* non-crystalline HfO$_{2}$ with 6.7 surface OH groups per square nanometer, reaction O-H* + HfCl4 → O-HfCl3* + HCl at a full inhibitor layer of CF3C2H4SH (bound by CF3C2H4SH + OH* → C3H4SF3* + H2O; 3.3 per nm²), in-plane cell area 1.19 nm²: optB88-vdW//r2SCAN+rVV10 (remark: not checked against measurements; one patch of a glass that a learned potential made) reaction energy from the separated reactants to the adsorbed products -0.72 eV